First-principles data

We ran vdW-DF2 on spinel FeCr2S4 and found that its longitudinal speed of sound is 5.94 km/s, its transverse speed of sound is 3.31 km/s and its Debye temperature is 412 K. As measured, it has a Debye temperature of 250 K (cubic spinel, Moessbauer Debye temperature, Moessbauer spectroscopy).